radium zinc phosphide Ra2ZnP2 (Ibam, orthorhombic) | r²SCAN+rVV10 shifted to the HSE06 gap | calculated onset above band gap: 0.34 eV | onset of direct absorption at 10 per μm: 2.34 eV | direct absorption at 589 nm: 4.2 per μm | efficiency of an ideal solar cell 0.5 μm thick by direct absorption: 23.2 %